Simulation summary

* the gas-phase protolysis Mo(CH2CHCH2)4 + HI → Mo(CH2CHCH2)3I + CH3CHCH2: transition-state theory with Eckart tunneling on PBE0-D3(BJ)//ωB97X-D3(BJ) (remark: the same calculation in ωB97M-V missed its lab check on rates) common logarithm of the high-pressure limiting rate coefficient in cm³ molecule⁻¹ s⁻¹ at 100 °C -17.8, common logarithm of the high-pressure limiting rate coefficient in cm³ molecule⁻¹ s⁻¹ at 200 °C -16.8, common logarithm of the high-pressure limiting rate coefficient in cm³ molecule⁻¹ s⁻¹ at 300 °C -16.1, common logarithm of the high-pressure limiting rate coefficient in cm³ molecule⁻¹ s⁻¹ at 400 °C -15.6
* amorphous Al<sub>2</sub>O<sub>3</sub>/amorphous SiO<sub>2</sub> heterostructure, O atom (bonded to 1 H at 0.96 Å, 1 Si at 1.71 Å and 1 Al at 1.83 Å; bonded to the added H; 0.4 Å into the amorphous Al2O3 from the interface) at an O vacancy with added 2 H (charge +2; 0.4 Å into the amorphous Al2O3 from the interface) in a stack: PBEsol ΔSCF on HSE06 geometries (remark: atoms' shifts narrowly missed their lab check; one small model of the interface; includes a wider rearrangement of the stack) core-level shift (CLS) of O 1s from its mean binding energy inside the pristine (defect-free) amorphous Al<sub>2</sub>O<sub>3</sub> 3.12 eV, ΔE<sub>init</sub>(O 1s) relative to the mean binding energy inside defect-free a-Al<sub>2</sub>O<sub>3</sub> 2.48 eV, final-state contribution to the O 1s core-level shift relative to the mean line inside defect-free amorphous Al<sub>2</sub>O<sub>3</sub> 0.64 eV
* fluorinated monoclinic HfO2(001), with 7.6 bridging F per nm², N atom (bonded to 3 H, and to Hf of the surface; donating an H bond to O) of intact adsorbed NH3, coverage 0.95 per nm²: PBEsol ΔSCF on r²SCAN+rVV10 geometries (remark: not checked against measurements; one of several forms of this termination; the surface is metastable, as it has a lower form) N 1s BE shift from N with 3 bonded H neighbors in NH<sub>3</sub> vapor 0.66 eV
* β-Ga2O3 [C2/m], Be on Ga's site next to Cl on O's site, charge +1, spin 1/2, on the Ga site with 4 O at a mean 1.84 Å and the O site with 3 Ga at a mean 1.91 Å, about C1 symmetry, nucleus: Cl with 1 Be at 2.15 Å and 2 Ga at 2.36 to 2.40 Å, part of the defect, 2.89 Å from the atom with the most spin: DFT-HSE06 ³⁵Cl quadrupole coupling constant 16.0 MHz, asymmetry of the EFG tensor 0.56, net unpaired spin inside the atomic Voronoi polyhedron 0.022 electrons, site-projected net spin of s character (PAW sphere) 0.001 electrons, PAW-sphere p spin population of the atom 0.019 electrons